cubic Tl2BrCl (space group #225)
functional: r2SCAN+rVV10
ρ_calc: 7.49 g cm⁻³
formation energy ΔEcp relative to the most competing phases: 6 meV/atom
cohesive energy: 2.95 eV per atom

cubic perovskite CaPdH3
functional: r²SCAN
average volume per atom: 10.1 Å³ per atom

Li6Hg (space group R-3)
functional: r2SCAN, from the optical spectrum
Drude plasma frequency: 5.67 eV

monoclinic PbTeO4 (space group #15)
functional: HSE06
calculated minimum direct band gap: 3.30 eV
ρ_calc: 8.17 g cm⁻³
formation energy ΔEcp relative to the most competing phases: -45 meV/atom

Ti2IrB2 (space group Cmmm)
functional: PBEsol
phonon-limited electrical resistivity at room temperature in the lowest-resistivity direction: 9.41 μΩ-cm
ρ_max/ρ_min over crystal directions: 4.72
electrical resistivity of a square nanowire 8 nm wide at room temperature: 12.7 μΩ-cm

ZnAlSbSe (space group Pmm2)
functional: r²SCAN
electron band mass: 0.14 mₑ

ThWN3 (space group Pm-3m)
functional: r2SCAN, intrinsic part, bands filled at 300 K
intrinsic spin Hall conductivity calculated with r²SCAN: -173 ħ/e S/cm
r2SCAN spin Hall conductivity with spin polarization parallel to the spin current: 0 ħ/e S/cm

monoclinic RbICl4 (space group #15)
functional: r²SCAN
r2SCAN high-frequency relative permittivity: 3.50